First-principles data

Calculations on a Zn atom (bonded to 4 O; 3.85 Å from the defect) at interstitial H (charge -1; as a hydroxyl; nearest metals Zn at 2.3 Å, Zn at 2.4 Å, Zn at 2.5 Å, Zn at 2.7 Å and Zn at 2.9 Å) in amorphous oxide of In and Zn in the atomic ratio 1:3 with r2SCAN meta-GGA (remark: such values missed their lab check; a learned potential made the glass; it may ionize in a larger cell; metals trap two of the electrons, and in HSE06 such forms are almost never as stable as charge +1; includes a lasting rearrangement of the glass) yield a ⁶⁷Zn quadrupole coupling constant (C_Q) of 24.2 MHz and an EFG asymmetry parameter η of 0.81.

Calculations on a Zn atom (bonded to 4 O; 3.53 Å from the defect) at an O vacancy (charge +2; the missing O was bonded to 3 In and 1 Ga; nearest metals In at 2.0 Å, Ga at 2.2 Å, In at 2.4 Å, In at 2.8 Å and Zn at 3.5 Å) in underdense amorphous InGaZnO4 of density 4.75 g/cm³ with HSE06 on r²SCAN geometries (remark: such values missed their lab check; a learned potential made the glass) yield a ⁶⁷Zn quadrupole coupling constant (C_Q) of -18.7 MHz.

Calculations on a Zn atom (bonded to 4 O; 2.65 Å from the defect) at interstitial H (charge -1; as a hydroxyl; nearest metals Ga at 2.5 Å, Zn at 2.7 Å, In at 2.8 Å, Ga at 3.4 Å and Zn at 3.6 Å) in amorphous indium gallium zinc oxide with an atomic ratio of In:Ga:Zn = 1:1:4 with LAK on r²SCAN geometries (remark: such values missed their lab check; a learned potential made the glass; metals trap two of the electrons, and in HSE06 such forms are almost never as stable as charge +1; includes a lasting rearrangement of the glass) yield a ⁶⁷Zn quadrupole coupling constant (C_Q) of 31.8 MHz.

Calculations on a Zn atom (bonded to 5 O; 3.87 Å from the defect) at an O vacancy (charge +2; the missing O was bonded to 1 Ga and 2 Zn; nearest metals Zn at 2.3 Å, Zn at 2.6 Å, Zn at 2.7 Å, Zn at 2.7 Å and Ga at 3.1 Å) in amorphous Ga-Zn oxide (Ga:Zn = 1:5) with LAK on r²SCAN geometries (remark: such values missed their lab check; a learned potential made the glass; includes a lasting rearrangement of the glass) yield a ⁶⁷Zn quadrupole coupling constant (C_Q) of 16.0 MHz.

Calculations on a Zn atom (bonded to 4 O; 3.23 Å from the defect) at an O vacancy holding one H (charge -1; as H on metal; the missing O was bonded to 2 Ga and 2 Zn; nearest metals Ga at 1.3 Å, Zn at 1.8 Å, Zn at 2.1 Å, Zn at 3.2 Å and Zn at 3.4 Å) in amorphous oxide of Ga and Zn in the atomic ratio 1:1 with LAK on r²SCAN geometries (remark: such values missed their lab check; a learned potential made the glass; metals trap two of the electrons, and in HSE06 such forms are almost never as stable as charge +1) yield a ⁶⁷Zn quadrupole coupling constant (C_Q) of 20.9 MHz.

Calculations on a Zn atom (bonded to 4 O; 3.64 Å from the defect) at interstitial H (charge +1; as a hydroxyl; nearest metals Ga at 2.4 Å, In at 2.4 Å, In at 2.7 Å, Zn at 2.8 Å and Zn at 3.0 Å) in amorphous indium gallium zinc oxide with an atomic ratio of In:Ga:Zn = 2:1:2 with HSE06 on r²SCAN geometries (remark: such values missed their lab check; a learned potential made the glass) yield a ⁶⁷Zn quadrupole coupling constant (C_Q) of -19.5 MHz.

Calculations on a Zn atom (bonded to 4 O; 2.31 Å from the defect) at an O vacancy (charge 0; the missing O was bonded to 1 In and 4 Zn; nearest metals Zn at 1.7 Å, Zn at 1.7 Å, In at 2.3 Å, Zn at 2.3 Å and Zn at 2.4 Å) in amorphous oxide of In and Zn in the atomic ratio 1:5 with LAK on r²SCAN geometries (remark: such values missed their lab check; a learned potential made the glass; it may ionize in a larger cell) yield a ⁶⁷Zn quadrupole coupling constant (C_Q) of 20.5 MHz.

Calculations on a Zn atom (bonded to 4 O; 3.77 Å from the defect) at an O vacancy holding two H (charge +2; as one H on metal and a hydroxyl; the missing O was bonded to 2 In and 2 Zn; nearest metals In at 2.0 Å, Zn at 2.5 Å, In at 2.8 Å, Zn at 3.1 Å and Zn at 3.5 Å) in amorphous In-Ga-Zn oxide (In:Ga:Zn = 1:1:2) with HSE06 on r²SCAN geometries (remark: such values missed their lab check; a learned potential made the glass) yield a ⁶⁷Zn quadrupole coupling constant (C_Q) of -19.3 MHz.

With HSE06 on r²SCAN geometries, we obtain for a Zn atom (bonded to 4 O at 1.90 to 1.99 Å) in amorphous In-Ga-Zn oxide (In:Ga:Zn = 1:3:6) (defect-free, quenched sample 4) (remark: such values missed their lab check; a learned potential made the glass) a ⁶⁷Zn quadrupole coupling constant (C_Q) of -14.3 MHz.